According to r2SCAN meta-GGA, diffusion of Zn within the plane of the Σ3 (111)/[1-10] symmetric tilt GB of FCC Rh (remark: this method missed its lab check) has a segregation energy from its most stable site in bulk Rh (negative if bound) of -0.10 eV.